Simulation summary

## Ce2Fe12P7 (P-6)
PBEsol results
lattice constant a: 8.878 Å
lattice constant c: 3.608 Å

## tantalum titanium carbide (TaTi3C4) (Cmmm)
r2SCAN results
lattice constant a: 6.173 Å
lattice constant b: 8.720 Å
lattice constant c: 3.090 Å

## scandium aluminum oxide (Sc6Al2O) (Fm-3m), S-on-O substitution, 1 out of 4
r2SCAN results
lattice constant a: 8.919 Å
mean distance from the doped site to its 6 nearest neighbours: 2.389 Å
change in volume per atom: 3.114 %

## silver rhodium fluoride (AgRhF4) (P2_1/c)
r2SCAN results
lattice constant a: 6.085 Å
lattice constant b: 4.975 Å
lattice constant c: 5.222 Å

## hafnium germanide (Hf2Ge) (I4/mcm), Nb-on-Hf substitution, 1 out of 16
r2SCAN results
lattice constant a: 6.562 Å
lattice constant c: 5.275 Å
mean distance from the doped site to its 15 nearest neighbours: 3.175 Å
change in volume per atom: -0.837 %

## YSeF (P4/nmm), Cl-on-F substitution, 1 out of 16
r2SCAN results
lattice constant a: 3.894 Å
lattice constant c: 7.141 Å
mean distance from the doped site to its 8 nearest neighbours: 2.776 Å
change in volume per atom: 1.935 %

## lutetium platinum phosphide (LuPt5P) (P4/mmm)
r2SCAN results
lattice constant a: 4.002 Å
lattice constant c: 7.030 Å
density: 17.43 g/cm³
mean distance to the nearest neighbour: 2.563 Å
mean distance from P to its 8 nearest neighbours: 2.457 Å

## intermetallic Ni4Al (I4/m)
r2SCAN results
lattice constant a: 5.527 Å
lattice constant c: 3.555 Å
density: 8.003 g/cm³
mean distance to the nearest neighbour: 2.439 Å
shortest distance between two atoms: 2.430 Å